[DFT (r2SCAN)] Na8Au2Te5Cl30 (space group P-1): theoretical energy band gap = 2.03 eV